- (10$\bar{1}$1)-oriented intermetallic Ti$_{2}$V$_{2}$W$_{3}$ surface (No. 166), 7.5 Å thick layer: PET-OMat-S (machine-learned potential) surface energy γ 2.51 J m⁻²
- barium bismuth indium selenide Ba$_{2}$BiInSe$_{5}$ (No. 36), substitutional titanium impurity at the bismuth site (TiBi), 25% Ti-doped: HSE06 theoretical maximum gap around the Fermi energy 1.513 eV, theoretical energy gap between occupied and unoccupied states 1.513 eV, total spin moment per cell 1 Bohr magnetons, maximum site-projected spin moment 0.898 Bohr magnetons; vs experiment: undoped Ba2BiInSe5 (Cmc21): band gap = 1.4 eV
- Na$_{3}$InP$_{2}$O$_{8}$ (No. 12), neutral vacant oxygen site (VO) (site 1 of 3), 42-atom simulation cell, with respect to the elemental phases: r²SCAN+D3(BJ) (remark: doubtful: it includes the strain energy of another functional's geometry) formation energy 4.87 eV
- half-Heusler HfRhAs (No. 216): PET-MAD-S 1.6 (machine-learned potential) lowest Γ-point phonon frequency excluding acoustic modes (imaginary reported as negative) 172.0 1/cm
- calcium molybdenum oxide CaMo$_{2}$O$_{4}$ (No. 74), substitutional tungsten impurity at the molybdenum site (WMo), site fraction 1/8: GAM total spin moment per cell 0.000 Bohr magnetons, maximum site-projected spin moment 2.237 Bohr magnetons
- intermetallic Ti$_{5}$In$_{2}$Sn (No. 139): HSE06 (remark: doubtful: it includes the strain energy of another functional's geometry) ΔE$_{f}$ -0.28 eV per atom
- WMo8Pt3 (P2/m), neutral Pt vacancy (next to 10 Mo and 2 W), 24-atom cell, from the pure elements: PBEsol formation energy 4.31 eV
- (110)-oriented intermetallic Zr$_{5}$VRu$_{4}$ surface (No. 123), 9.1 Å thick layer: N12 (remark: doubtful) workfunction 3.80 eV
- (100)-oriented intermetallic CaScTaIr$_{2}$ surface (No. 119), 6.5 Å thick layer: r2SCAN average nearest-neighbor distance 2.654 Å, separation of the film's two opposite outermost atomic planes 4.493 Å, minimum interatomic distance 2.464 Å
- In$_{3}$Ga$_{3}$P$_{4}$As$_{2}$ (No. 25), neutral interstitial oxygen atom (O$_{\mathrm{i}}$), 24-atom supercell: LAK theoretical maximum gap around the Fermi energy 1.442 eV, theoretical energy gap between occupied and unoccupied states 1.442 eV
- intermetallic TiRhCu (No. 107): r2SCAN cell parameter a 3.159 Å, lattice parameter c 8.268 Å
- lead tin selenide PbSnSe$_{2}$, neutral lead-on-tin antisite (PbSn) in a sheet, 36-atom supercell: r²SCAN+rVV10 (remark: doubtful) EA 5.09 eV
- (11$\bar{2}$0)-oriented ordered AlP$_{0.5}$Sb$_{0.5}$ surface (No. 160), 4.1 Å thick layer: PBEsol surface energy γ 0.55 J m⁻²
- Cs2Te3 (Cmc21): PET-OMAD-S+D3(BJ) (machine-learned potential) ΔE$_{f}$ -0.76 eV per atom
- Sr$_{2}$Sb$_{2}$Te, thin film exposing the (101) face, thickness ≈ 12 Å, indices referred to the ordered cell: r2SCAN IP 2.61 eV
- Nb3MoCo3 (P6mm): r2SCAN density of states within about 0.4 eV of the Fermi energy 0.919 states/eV per atom, shear modulus (VRH average) 127.0 GPa, VRH-averaged elastic modulus E 322.6 GPa, Poisson's ratio ν$_{H}$ in the Hill approximation 0.271, longitudinal wave velocity of the polycrystalline aggregate 6.588 km/s, transverse wave speed c$_{T}$ in a polycrystalline solid 3.695 km/s
- LuSbO$_{4}$ (No. 125): r2SCAN mass density 8.345 g cm⁻³, average nearest-neighbor distance 1.982 Å, cell parameter a 5.341 Å, lattice parameter c 5.034 Å, avg. distance from Sb to its 4 NNs 1.915 Å
- Pb$_{3}$SnSe$_{2}$Te$_{2}$ (No. 99), substitutional silver impurity at the tin site (AgSn), site fraction 1/4: r2SCAN (remark: doubtful: it includes the strain energy of another functional's geometry) substitution energy E$_{sub}$ 0.56 eV
- indium gallium aluminum phosphide InGa$_{3}$Al$_{2}$P$_{6}$ (No. 25), substitutional sulfur impurity at the phosphorus site (SP) (site 6 of 6), 16.7% S-doped: MS2 theoretical maximum gap around the Fermi energy 1.492 eV, theoretical energy gap between occupied and unoccupied states 0.000 eV
- rubidium iridium oxide Rb$_{4}$IrO$_{4}$ (No. 87), (100) slab, 8.2 Å thick layer: HSE06 (remark: not the ground state) surface energy γ 0.42 J m⁻²
- intermetallic Sr$_{3}$Cu$_{2}$Ga$_{7}$ (No. 12): PBEsol ΔE$_{f}$ -0.38 eV per atom
- rubidium indium phosphide RbInP (No. 12): HSE06 theoretical minimum direct band gap 1.590 eV, hole effective mass (harmonic mean over directions) 0.495 m_e
- cesium potassium osmium oxide Cs$_{2}$K$_{2}$OsO$_{4}$ (No. 12), substitutional antimony impurity at the osmium site (SbOs), site fraction 1/4: SCAN+rVV10 theoretical maximum gap around the Fermi energy 1.245 eV, theoretical energy gap between occupied and unoccupied states 0.133 eV
- lithium barium antimonide LiBaSb (No. 194), substitutional zinc impurity at the lithium site (ZnLi), site fraction 1/8: HSE06 (remark: doubtful: it includes the strain energy of another functional's geometry) substitution energy E$_{sub}$ 1.33 eV
- magnesium germanium diphosphide (No. 122), substitutional zirconium impurity at the magnesium site (ZrMg), site fraction 1/10: r2SCAN total spin moment per cell 2 Bohr magnetons, maximum site-projected spin moment 0.704 Bohr magnetons
- W$_{3}$S$_{2}$Te$_{4}$ (No. 187): r²SCAN+rVV10 V/N 23.7 Å³/atom
- K2Ca2AsP (P4mm): r2SCAN V/N 32.4 Å³/atom
- tantalum vanadium nitride Ta$_{3}$V$_{2}$N$_{5}$ (No. 187), neutral vacant tantalum site (Va$_{\mathrm{Ta}}$) (site 1 of 2), 40-atom supercell: PBEsol+DMFT maximum long-time d-shell magnetic moment in the paramagnetic phase 0.029 Bohr magnetons, largest instantaneous d-shell magnetic moment 1.708 Bohr magnetons
- FeGe2 (I4/mcm), Ta substituting for Ge, 1 in 16: AM05 (remark: doubtful: it includes the strain energy of another functional's geometry) substitution energy E$_{sub}$ 0.19 eV
- lithium gold phosphide LiAuP$_{2}$ (No. 12), substitutional mercury impurity at the gold site (HgAu), site fraction 1/12: r2SCAN cell parameter a 9.194 Å, unit-cell edge length b 3.256 Å, lattice parameter c 5.671 Å, average of the 2 shortest interatomic distances from the doping site 2.452 Å, change in average atomic volume -0.269 %
- titanium aluminum tin carbide Ti$_{4}$AlSnC$_{2}$ (No. 187), (11$\bar{2}$0) slab, 4.6 Å thick layer: HSE12s density of states within about 0.2 eV of the Fermi energy 0.572 states/eV per atom
- intermetallic AgInBi (No. 71): PET-OMAD-S (machine-learned potential) ΔE$_{f}$ 0.02 eV per atom